Simulation summary

r2SCAN meta-GGA run on RhMnSi (Pnma) finished: magnetic moment = 1.28 μB/atom
r2SCAN meta-GGA run on MnCuBaO3 (C2/c) finished: formation energy from the elements = -2.00 eV atom⁻¹
DFT (PBE) run on CuLuSe2 (P3m1) finished: formation energy from the elements = -1.16 eV atom⁻¹
DFT (PBE) run on ZnH2P2O5 (I41) finished: mean atomic volume = 30.3 Å³/atom
DFT (PBEsol) run on CrNpO6 (P42/m) finished: formation energy from the elements = -2.18 eV atom⁻¹
r2SCAN meta-GGA run on Cu3O4 (P21/c) finished: maximum magnetic moment on an individual atom = 0.21 Bohr magnetons, volume magnetization μ_0M = 0.12 T, abs((N_↑ − N_↓)/(N_↑ + N_↓)) at E_F = 51 %, energy of the lowest non-ferromagnetic order relative to the ferromagnetic state = 8.2 meV per magnetic atom
r2SCAN+rVV10 run on MgCaK2P2 (Ibam) finished: mean atomic volume = 27.7 Å³/atom
r2SCAN meta-GGA run on Be3P2 (P-4m2) finished: formation energy from the elements = -0.32 eV atom⁻¹
r2SCAN meta-GGA run on Ag2PtRb2Cs2 (I212121) finished: formation energy from the elements = 0.08 eV atom⁻¹
r2SCANh run on SiS2 (F222) finished: formation energy from the elements = -0.73 eV atom⁻¹; vs observed: SiS2 (Ibam): formation enthalpy = -250.6 kJ/mol (298 K)
r2SCAN meta-GGA run on NiCaC2 (Amm2) finished: mean atomic volume = 12.4 Å³/atom
r2SCAN meta-GGA run on Pd5La (P6/mmm) finished: volumetric mass density = 10.07 g/cm3, ΔE vs. competing phases = -36 meV/atom, cohesive energy per atom = 4.67 eV atom⁻¹, total DOS at the Fermi energy = 0.99 per eV per atom
HSE06 hybrid DFT run on PbN2S2 (P212121) finished: calculated band-gap energy = 1.73 eV
r2SCAN meta-GGA run on ZnOs2Zr (Fm-3m) finished: calculated band-gap energy = 0.00 eV
r2SCAN+D4 run on CuBr (P-43m) finished: formation energy from the elements = -0.17 eV atom⁻¹; vs observed: CuBr (F-43m): formation enthalpy = -104.3 kJ/mol (298 K)
HSE06 hybrid DFT run on TlAuS (Pnma) finished: calculated band-gap energy = 1.31 eV